Computed values

With RPA@PBEsol, we obtain for Li3Ga (Fm-3m, no. 225) (remark: doubtful: it includes the strain energy of another functional's geometry) a formation enthalpy of -0.20 eV atom⁻¹.